Computed values

Formula & Case & Theory & Remark & Result \\
\hline
the reaction CH3OH* → CH2OH* + H* on Ir(111) precovered with 2.9 CH2CHCH2 per nm² & 1.03 nm² cell & harmonic transition-state theory on RPBE//rev-vdW-DF2 & - & log10 of the reverse rate coefficient in s⁻¹ per surface site at 300 °C, for unit coverages of the reacting species 8.4; log10 of the reactive sticking coefficient at 300 °C, neglecting site blocking by the layer -15.4 \\
ZrCl2_ads + H_ads → ZrCl_ads + HCl_ads on the Al-terminated D023-ZrAl3(110) surface & - & harmonic transition-state theory on rev-vdW-DF2 & this method missed its lab check on barriers & log10 of the reverse rate coefficient in s⁻¹ per surface site at 300 °C, for unit coverages of the reacting species 12.0 \\
reaction Al(hfac)* → Al* + hfac* on Al-terminated θ-CuAl2(001) precovered with 8.2 F per nm² & 1.83 nm² cell, hfac: hexafluoroacetylacetonate & harmonic transition-state theory on r²SCAN+rVV10//rev-vdW-DF2 & the same calculation in rev-vdW-DF2 missed its lab check on clean surfaces' barriers; the surface itself rearranges; the layer rearranges into a lower form than its reference; an adsorbed state may be short-lived; the barrier may be too high, as the path starts above the reactants' lowest state; the layer rearranges into a higher form than its reference, and a lower one may exist; may include a further rebuilding of the surface & log10 of the reverse rate coefficient in s⁻¹ per surface site at 300 °C, for unit coverages of the reacting species -1.1 \\
the reaction SiH2I2* → SiH2I* + I* on Si-terminated tetragonal MoSi2(112) precovered with 5.6 I per nm² & 1.24 nm² cell & harmonic transition-state theory on r²SCAN+rVV10//rev-vdW-DF2 & the same calculation in rev-vdW-DF2 missed its lab check on clean surfaces' barriers; the surface itself rearranges; the layer rearranges into a higher form than its reference, and a lower one may exist; an adsorbed state may be short-lived; the barrier may be far too high, as the path may not begin at the reactant's lowest pose; the search may have missed a lower arrangement of the layer & log10 of the reverse rate coefficient in s⁻¹ per surface site at 300 °C, for unit coverages of the reacting species 4.3 \\
reaction AlH(CH3)2* → Al(CH3)2* + H* on Al-terminated RuAl(100) precovered with 1.9 PF3 per nm² & periodic surface cell of 1.07 square nanometres & harmonic transition-state theory on RPBE//rev-vdW-DF2 & - & log10 of the reverse rate coefficient in s⁻¹ per surface site at 300 °C, for unit coverages of the reacting species 9.8; log10 of the reactive sticking coefficient at 300 °C, neglecting site blocking by the layer -1.6 \\
the reaction SiHCl3* → SiHCl2* + Cl* on Si-terminated CoSi2(111) precovered with 3.4 (EtCp) per nm² & 1.49 nm² cell & harmonic transition-state theory on r²SCAN+rVV10//rev-vdW-DF2 & the same calculation in rev-vdW-DF2 missed its lab check on clean surfaces' barriers; the layer rearranges into a lower form than its reference; the layer has a lower arrangement that the search missed; the barrier may be too high, as the path starts above the reactants' lowest state; the barrier may be too low, as DFT didn't follow the whole path & log10 of the reverse rate coefficient in s⁻¹ per surface site at 300 °C, for unit coverages of the reacting species -5.2 \\
acac(ads) + H2O(ads) → Hacac(ads) + OH(ads) on Cu(111) & Hacac: acetylacetone (enol), acac: acetylacetonate & harmonic transition-state theory on optB88-vdW//rev-vdW-DF2 & the same calculation in rev-vdW-DF2 missed its lab check on barriers & log10 of the reverse rate coefficient in s⁻¹ per surface site at 300 °C, for unit coverages of the reacting species 11.7 \\
the reaction SiH2Cl2* → SiHCl2* + H* on Si-terminated Mo3Si(110) precovered with 8.9 Cl per nm² & 1.35 nm² cell & harmonic transition-state theory on rev-vdW-DF2 & this method missed its lab check on clean surfaces' barriers; the layer rearranges into a higher form than its reference, and a lower one may exist; the barrier may be too low, as DFT didn't follow the whole path & log10 of the reverse rate coefficient in s⁻¹ per surface site at 300 °C, for unit coverages of the reacting species 2.8 \\
elementary step COH* → OH* + C* on the Si-terminated HfSi(210) slab (lattice axes b < c < a) & - & harmonic transition-state theory on optB88-vdW//rev-vdW-DF2 & the same calculation in rev-vdW-DF2 missed its lab check on barriers; the surface itself rearranges & log10 of the reverse rate coefficient in s⁻¹ per surface site at 300 °C, for unit coverages of the reacting species -3.3 \\
reaction Si2H6* + Cl* → SiH3SiH2* + HCl* on Si-terminated PtSi(011) (axes b < a < c) precovered with 6.3 Cl per nm² & periodic surface cell of 1.58 square nanometres & harmonic transition-state theory on optB88-vdW//rev-vdW-DF2 & the same calculation in rev-vdW-DF2 missed its lab check on clean surfaces' barriers; the barrier may be too high, as the path starts above the reactants' lowest state; the surface itself rearranges; the layer rearranges into a higher form than its reference, and a lower one may exist & log10 of the reverse rate coefficient in s⁻¹ per surface site at 300 °C, for unit coverages of the reacting species 2.5 \\
Langmuir-Hinshelwood step hfac* + NH3* → Hhfac* + NH2* on Rh(100) & Hhfac: hexafluoroacetylacetone (enol), hfac: hexafluoroacetylacetonate & harmonic transition-state theory on optB88-vdW//rev-vdW-DF2 & the same calculation in rev-vdW-DF2 missed its lab check on barriers & log10 of the reverse rate coefficient in s⁻¹ per surface site at 300 °C, for unit coverages of the reacting species 6.0 \\
the reaction SiH3Cl* → SiH3* + Cl* on Ni-terminated δ-Ni2Si(100) (axes b < a < c) precovered with 2.9 PF3 per nm² & 1.05 nm² cell & harmonic transition-state theory on r²SCAN+rVV10//rev-vdW-DF2 & the same calculation in rev-vdW-DF2 missed its lab check on clean surfaces' barriers; the layer rearranges into a higher form than its reference, and a lower one may exist; the barrier may be too high, as the path starts above the reactants' lowest state & log10 of the reverse rate coefficient in s⁻¹ per surface site at 300 °C, for unit coverages of the reacting species 2.7 \\
splitting of SiH2(CH3)2* into co-products SiH2CH3* and CH3* on the (111) face of platinum & - & harmonic transition-state theory on rev-vdW-DF2 & this method missed its lab check on barriers; the path may rise further; it probably has a faster way to split; only an estimate, as no saddle converged; a reactant or product has no intact minimum; further bonds break past the saddle & log10 of the reverse rate coefficient in s⁻¹ per surface site at 300 °C, for unit coverages of the reacting species 1.4 \\
surface reaction SiHCl3(ads) → SiHCl2(ads) + Cl(ads) on NiSi(111) (Ni/Si termination, Ni precoverage 7.8 nm⁻²) & periodic surface cell of 1.16 square nanometres & harmonic transition-state theory on optB88-vdW//rev-vdW-DF2 & the same calculation in rev-vdW-DF2 missed its lab check on clean surfaces' barriers; an adsorbed state may be short-lived; only an estimate, as no saddle converged & log10 of the reverse rate coefficient in s⁻¹ per surface site at 300 °C, for unit coverages of the reacting species 0.6 \\
the reaction CH3CH2I* → C2H5* + I* on Ru(0001) precovered with 2.9 CH2CHCH2 per nm² & 1.02 nm² cell & harmonic transition-state theory on RPBE//rev-vdW-DF2 & the program warned about an electronic state & log10 of the reverse rate coefficient in s⁻¹ per surface site at 300 °C, for unit coverages of the reacting species 1.4 \\
reaction Ta(cyclo[CCHCHCHCH])(Cp)* → Ta(Cp)* + cyclo[CCHCHCHCH]* on N-terminated ε-TaN(10-11) & - & harmonic transition-state theory on RPBE//rev-vdW-DF2 & a much lower path may exist & log10 of the reverse rate coefficient in s⁻¹ per surface site at 300 °C, for unit coverages of the reacting species 1.8 \\